| Crystal | Space group | System | Method | ⁶⁹Ga quadrupole coupling constant [MHz] | net spin within the atom's Voronoi cell [electrons] |
|---|---|---|---|---|---|
| wurtzite GaN | P63mc | Cd on Ga's site next to In on Ga's site, charge 0, spin 1/2, about Cs symmetry, nucleus: Ga with 4 N at 1.94 to 1.95 Å, 4.36 Å from the atom with the most spin, mean of 2 alike | PBEsol on HSE06 geometries | 2.33 | 0.001 |